DFT results

| Formula | Space group | Case | experimental value | Theory | Remark | Result |
|---|---|---|---|---|---|---|
| Ni | - | slab model of the (110) surface, ca. 9 Å thick | - | DFT-PBE | - | DOS within ~0.2 eV of E_F 1.901 states/eV per atom; spin polarisation near the Fermi level -81.13 %; largest local magnetic moment (spin contribution) 0.753 μB |
| Ge1 Se2 | P-3m1 | - | - | DFT (LDA) | - | DOS within ~0.2 eV of E_F 0.341 states/eV per atom; average v_F 3.391 10⁵ m/s |
| ZrMoN2 | P-6m2 | (11-20) surface, 4.5 Å film | - | DFT (LDA) | - | DOS within ~0.2 eV of E_F 0.561 states/eV per atom |
| L12 MnPt3 (111) | Pm-3m | thickness t = 8.9 Å | - | PW91 | doubtful | DOS within ~0.2 eV of E_F 0.918 states/eV per atom |
| MnNiAl2 | P4/mmm | (110) surface, 4.0 Å film | - | DFT-PBE | - | DOS within ~0.2 eV of E_F 0.802 states/eV per atom; spin polarisation near the Fermi level -33.92 %; largest local magnetic moment (spin contribution) 3.142 μB |
| Au2 La1 (10-11) | P6/mmm | thickness t = 8.1 Å | - | LDA (VWN) | - | DOS within ~0.2 eV of E_F 0.771 states/eV per atom |
| Ir1 Mn1 Si1 (010) | Pnma | thickness t = 5.8 Å | - | DFT-PBE | - | DOS within ~0.2 eV of E_F 0.676 states/eV per atom; spin polarisation near the Fermi level -33.55 %; largest local magnetic moment (spin contribution) 3.562 μB |
| Ni3 Sb2 Sn2 (001) | C2/m | thickness t = 15.5 Å | - | DFT-PBE | - | DOS within ~0.2 eV of E_F 0.496 states/eV per atom |
| Al2 Os1 Rh1 | Fm-3m | - | - | revPBE | - | DOS within ~0.2 eV of E_F 0.304 states/eV per atom; average v_F 8.285 10⁵ m/s |
| Nb1 O4 Ti1 (100) | I-4m2 | thickness t = 5.9 Å | - | DFT-PBE | - | DOS within ~0.2 eV of E_F 0.319 states/eV per atom; spin polarisation near the Fermi level 24.87 %; largest local magnetic moment (spin contribution) 0.306 μB |
| ordered W0.4Mo0.6 (100) | C2/m | thickness t = 19.2 Å | - | DFT-PBE | - | DOS within ~0.2 eV of E_F 0.674 states/eV per atom |
| C1 Ta1 | - | slab model of the (001) surface, ca. 9 Å thick | - | DFT-PBEsol | - | DOS within ~0.2 eV of E_F 0.317 states/eV per atom |
| alpha-MoSi2 | I4/mmm | - | - | DFT-PBEsol | - | DOS within ~0.2 eV of E_F 0.085 states/eV per atom |
| Co1 Fe2 Mn2 | C2/m | - | - | RPBE | - | DOS within ~0.2 eV of E_F 1.227 states/eV per atom; spin polarisation near the Fermi level 26.72 %; largest local magnetic moment (spin contribution) 2.281 μB |
| Co1 In1 (110) | Pm-3m | thickness t = 8.7 Å | - | DFT-PBEsol | - | DOS within ~0.2 eV of E_F 1.055 states/eV per atom; spin polarisation near the Fermi level -41.93 % |
| PtInGa | F-43m | - | - | DFT-PBEsol | - | DOS within ~0.2 eV of E_F 0.386 states/eV per atom; average v_F 10.73 10⁵ m/s |
| C1 N2 Ta1 W2 (010) | Amm2 | thickness t = 4.4 Å | - | r2SCAN+rVV10 | - | DOS within ~0.2 eV of E_F 0.886 states/eV per atom |
| PdNiSi2 | Pmn21 | (100) surface, 10.2 Å film | - | PBE+rVV10L | - | DOS within ~0.2 eV of E_F 0.382 states/eV per atom |
| ordered Hf0.25Zr0.75 (11-20) | P-6m2 | thickness t = 6.4 Å | - | DFT-PBE | - | DOS within ~0.2 eV of E_F 1.406 states/eV per atom |
| CdI2-type FeBr2 | P-3m1 | - | ordered moment 4.4 μB (CdI2 type, for Fe, extrapolated to 0 K) | DFT (LDA) | - | DOS within ~0.2 eV of E_F 1.274 states/eV per atom; average v_F 0.813 10⁵ m/s; spin polarisation near the Fermi level -100 %; largest local magnetic moment (spin contribution) 3.327 μB |
| Ga3 Pt1 Y1 | I-4m2 | - | - | DFT-PBE | - | DOS within ~0.2 eV of E_F 0.421 states/eV per atom |
| ordered Si2.5Ge1.5C (010) | Cm | thickness t = 5.3 Å | - | DFT-r2SCAN | doubtful: the cell's symmetry or starting geometry may have kept it from a lower structure | DOS within ~0.2 eV of E_F 0.323 states/eV per atom |
| Cu2Sb-type MnAlGe | P4/nmm | (100) surface, 5.8 Å film | - | DFT (LDA) | - | DOS within ~0.2 eV of E_F 0.849 states/eV per atom; spin polarisation near the Fermi level -28.50 %; largest local magnetic moment (spin contribution) 2.929 μB |
| ordered Zr0.5Ti0.5Si2 (110) | F222 | thickness t = 6.4 Å | - | DFT-PBEsol | - | DOS within ~0.2 eV of E_F 0.553 states/eV per atom |